HfO2 in the tetragonal P42/nmc structure with Sc replacing 6.25% of the cations, charge-balanced by vacancies on 1.56% of the O sites (-2% biaxial strain relative to the polar phase's (001) plane, lowest-energy orientation for this phase, one Hf30Sc2O63 SQS cell) was studied in r²SCAN+rVV10, where its mean bond length around Sc equals 2.157 Å.

RP-phase Sr5Ti4O13 co-doped with 1 La at the Sr site and 1 Sc at the Ti site per 2 f.u. (minimum-energy configuration among those examined, symmetry P1, at zero applied stress) was studied in r²SCAN+rVV10 (remark: not checked against measurements), where its mean bond distance around Sc equals 2.060 Å, its smallest nearest-neighbor distance around Sc equals 2.048 Å, its ECN of Sc equals 6, its maximum atomic displacement of Sc relative to its ideal position equals 0.04 Å and its maximum atomic displacement of O relative to its ideal position equals 0.43 Å.